Calculated properties

formula; symmetry; functional; result
Sr2CuAl2; Immm, #71; DFT (r2SCAN); "11 component of the elastic stiffness tensor in Voigt notation 97.0 GPa; 12 component of the elastic stiffness tensor in Voigt notation 23.6 GPa; 13 component of the elastic stiffness tensor in Voigt notation 10.5 GPa; 22 component of the elastic stiffness tensor in Voigt notation 46.8 GPa; 23 component of the elastic stiffness tensor in Voigt notation 20.9 GPa; 33 component of the elastic stiffness tensor in Voigt notation 87.7 GPa"
GaCrTeO6; P42nm, #102; r2SCAN+U; unsigned on-site spin magnetic moment (Cr, w/ SOC) 2.43 μ_B
K3TlNp2S6; C2/m, #12; r2SCAN+rVV10; net magnetization 0.00 Bohr magnetons per atom
Mg2NiCu; P4/mmm, #123; DFT (r2SCAN); "reflectivity at 450 nm 66 %; reflectivity at 550 nm 61 %; reflectivity at 633 nm 61 %; reflectivity at 650 nm 62 %"
LiRh2Ge; Fm-3m, #225; DFT (r2SCAN); volume 12.6 Å³/atom
ZrMo2O8; P-3m1, #164; DFT (r2SCAN); "principal component of the electric field gradient at the zirconium site 0.80 ×10²¹ V/m²; quadrupole asymmetry parameter for zirconium 0.01; Zr quadrupolar coupling magnitude 3.39 MHz; frequency of the uppermost Zr NQR line 1.02 MHz; principal component of the electric field gradient at the molybdenum site -0.62 ×10²¹ V/m²; quadrupole asymmetry parameter for molybdenum 0.01"
Na2NHSO3; Pccn, #56; DFT (r2SCAN); "hole effective mass along [001] 10 m0; effective mass of holes in the b direction 12 m0; hole mass along the a-axis 18 m0"
NaSb3F10; P63, #173; DFT (r2SCAN); "11 component of the elastic stiffness tensor in Voigt notation 55.7 GPa; 12 component of the elastic stiffness tensor in Voigt notation 26.6 GPa; 13 component of the elastic stiffness tensor in Voigt notation 9.1 GPa; 33 component of the elastic stiffness tensor in Voigt notation 24.8 GPa; 44 component of the elastic stiffness tensor in Voigt notation 8.8 GPa"